Ni3(AsO4)2 in P21/c by r²SCAN+U -> shear modulus 57 GPa, Young's modulus 144 GPa
Sc2SeS in R3m by r²SCAN -> shear modulus 62 GPa, Young's modulus 154 GPa
monoclinic Pb3Fe10SnO20 in C2/m by r²SCAN+U -> shear modulus 36 GPa, Young's modulus 96 GPa
La2MgNiO6 in R-3 by r²SCAN+U+rVV10 -> shear modulus 76 GPa, Young's modulus 200 GPa
rhombohedral Sc3MgIr4 in R-3m by r²SCAN -> shear modulus 82 GPa, Young's modulus 211 GPa
Ag8Hg3PtGe4Te8S8 in C2 by r²SCAN -> shear modulus 15 GPa, Young's modulus 41 GPa
monoclinic Cd2ZnS3 in Cc by r²SCAN+rVV10 -> shear modulus 21 GPa, Young's modulus 57 GPa
orthorhombic Cs2Cu2TiTe4 in C222 by r²SCAN+rVV10 -> shear modulus 17 GPa, Young's modulus 43 GPa